Computed values

Q: What does r²SCAN give for Sc2ZrAu4Zn2 (Amm2, No. 38)?
A: The Vzz(Sc) is -1.35 ×10²¹ V/m², the asymmetry parameter of the electric field gradient at Sc is 0.71, the Sc quadrupolar coupling constant CQ (absolute value) is 7.18 MHz, the frequency of the uppermost Sc NQR line is 1.46 MHz, the Vzz(Zr) is -1.72 ×10²¹ V/m² and the asymmetry parameter of the electric field gradient at Zr is 0.00.

Task: estimate the r2SCAN+U result for AgCu3O4 (P4_2/m, No. 84).
Answer: average atomic basin volume of silver from Bader analysis 14.6 Å^3, average atomic basin volume of copper from Bader analysis 9.9 Å^3 and average atomic basin volume of oxygen from Bader analysis 10.7 Å^3

Task: estimate the r²SCAN result for PdPtSe2 (P-4m2, No. 115).
Answer: reflectance at 450 nm 43 %, reflectance at 550 nm 43 %, reflectance at 633 nm 46 % and reflectance at 650 nm 46 %

Q: What does r2SCAN + spin-orbit coupling give for C15H10BBrF2N2 (P-1, No. 2)?
A: The valence-band spin splitting Δv is 0.00 meV, the k-linear spin-splitting coefficient of the valence band is 0.00 eV Å, the spin-splitting energy ΔE (CB) is 0.00 meV and the linear spin-splitting coefficient of the conduction band is 0.00 eV Å.

Task: estimate the r²SCAN result for Y3Ru2Al9 (Immm, No. 71).
Answer: N(EF) 0.45 per eV per atom

Q: What does r2SCAN+rVV10 give for AgPbMgCl5 (C2/c, No. 15)?
A: The V/N is 25.9 Å^3/atom.

Task: estimate the r²SCAN result for the Mössbauer signal from 119Sn nuclei in TiNbSn (P6_3/mmc, No. 194).
Answer: Sn isomer shift relative to CaSnO3 or SnO2 1.56 mm/s, tin quadrupole splitting Δ -0.27 mm/s, Vzz(Sn) 3.29 ×10²¹ V/m² and asymmetry parameter of the electric field gradient at Sn 0.00

Task: estimate the r²SCAN result for Y5GaAl2 (I4/mcm, No. 140).
Answer: Fermi-level DOS projected onto Y 4d orbitals (per eV per Y atom) 0.81, Fermi-level DOS projected onto Ga 4s orbitals (per eV per Ga atom) 0.010, Fermi-level DOS projected onto Ga 4p orbitals (per eV per Ga atom) 0.20 and Fermi-level DOS projected onto Al 3p orbitals (per eV per Al atom) 0.36

Q: What does r²SCAN give for Fe3Ni4Al (I4/mmm, No. 139)?
A: The Vzz(Ni) is -1.95 ×10²¹ V/m², the asymmetry parameter of the electric field gradient at Ni is 0.92, the Ni quadrupolar coupling constant CQ (absolute value) is 7.65 MHz, the frequency of the uppermost Ni NQR line is 4.33 MHz, the Vzz(Al) is 0.34 ×10²¹ V/m² and the asymmetry parameter of the electric field gradient at Al is 0.00.

Task: estimate the r²SCAN result for BaCu3Al2 (Cmcm, No. 63).
Answer: ε2 at 3 eV excluding the intraband (Drude) term 12 and ε2 at 5 eV excluding the intraband (Drude) term 5.3

Q: What does r²SCAN give for ScAlB4 (Pbam, No. 55)?
A: The Al quadrupolar coupling constant CQ (absolute value) is 1.22 MHz and the frequency of the uppermost Al NQR line is 0.358 MHz.

Task: estimate the HSE result for C17H14BFN2O2 (P2_1, No. 4).
Answer: computed smallest direct band-gap energy Eg,dir 2.72 eV and computed band gap including spin-orbit coupling 2.62 eV

Task: estimate the r²SCAN result for TaVAl2 (I4/mmm, No. 139) (remark: elastically unstable).
Answer: volumetric mass density 7.74 g/cm3

Task: estimate the r2SCAN+rVV10 shifted to the HSE06 gap result for ordered Mg0.5Hg0.5Br2 (R-3m, No. 166).
Answer: ordinary refractive index at 589 nm 2.11 and refractive index for 589 nm light polarised parallel to the c-axis 2.09

Task: estimate the r²SCAN result for Au2Zn2Sn (P4/mbm, No. 127).
Answer: CIE L* 92, CIELAB a* (+ red, − green) 2, CIELAB b* (+ yellow, − blue) 1 and CIELAB chroma C* 2

Q: What does r²SCAN give for ThNiPH (P4/nmm, No. 129)?
A: The average partial charge on thorium by Bader partitioning is 1.96 e, the average partial charge on nickel by Bader partitioning is -0.11 e, the average partial charge on phosphorus by Bader partitioning is -1.17 e and the average partial charge on hydrogen by Bader partitioning is -0.68 e.

Q: What does r²SCAN give for Tl2RuF6 (C2/m)?
A: The electron DOS effective mass is 18 m_0, the NC (300 K) is 1.9e+21 cm⁻³, the energy difference from the first conduction band to the next with the same spin is 0.01 eV, the effective mass of holes is 26 m_0, the hole DOS mass mdh is 13 m_0 and the valence band effective density of states Nv at 300 K is 1.2e+21 cm⁻³.

Task: estimate the r²SCAN result for YMg4Pd5 (P4/mmm, No. 123).
Answer: bulk resistivity times mean free path along the axis where the product is largest 12.3 ×10⁻¹⁶ Ω m²

Q: What does r2SCAN+rVV10 give for C5H13ClN2O2 (P2_1, No. 4)?
A: The nearest-neighbour H–N distance is 1.03 Å, the nearest-neighbour C–H distance is 1.09 Å, the nearest-neighbour C–O distance is 1.25 Å and the nearest-neighbour H–Cl distance is 2.15 Å.

Q: What does r²SCAN give for Sc3MgAu4 (R-3m, No. 166)?
A: The reflectance at 450 nm is 36 %, the reflectance at 550 nm is 41 %, the reflectance at 633 nm is 59 % and the reflectance at 650 nm is 63 %.

Q: What does r²SCAN give for Sr2Pt3InGa4 (P-4m2, No. 115) (remark: metallic, and in good metals electrons carry most of the heat)?
A: The Pugh's ductility index (B/G) is 3.33, the speed of longitudinal sound waves is 3.73 km s⁻¹, the transverse acoustic velocity is 1.73 km s⁻¹, the mean acoustic wave velocity is 1.95 km s⁻¹, the Debye temperature is 211 K and the minimum lattice thermal conductivity κ_min is 0.53 W m-1 K-1.

Q: What does r2SCAN+rVV10 give for C11H14BrKN4O2Pt (C2/m, No. 12)?
A: The 3p-projected electron count per K site in the occupied bands is 6.0, the occupied K 3p band centre relative to the VBM is -12.20 eV, the 5d-projected electron count per Pt site in the occupied bands is 8.4, the occupied Pt 5d band centre relative to the VBM is -2.44 eV, the 2p-projected electron count per C site in the occupied bands is 2.7 and the occupied C 2p band centre relative to the VBM is -6.05 eV.

Task: estimate the r²SCAN result for BaPd(IO3)4 (P1).
Answer: effective electron mass at 4° to the c direction 2.3 m_0, effective mass mn* for electrons 17° away from [110] 12 m_0 and effective mass mn* for electrons 13° away from [1−10] 31 m_0

Q: What does r2SCAN + spin-orbit coupling give for Y2MnRuSi2 (P-4m2)?
A: The magnetocrystalline anisotropy constant is 1.27 MJ/m³, the magneto-crystalline anisotropy energy E_MCA is 0.90 meV per magnetic atom, the μ₀H_a is 9.7 T, the magnetic hardness parameter √(K/(μ₀M_s²)) is 3.86, the theoretical maximum energy product is 21 kJ/m³ and the spin magnetization μ₀M is 0.33 T.